Calculated properties

Na2H6SeSO10 (P1) by GGA-PBEsol → total (electronic + ionic) dielectric constant 5.6
Ga3Se2S, atomically thin sheet by PBE0@PBE → EA 3.35 eV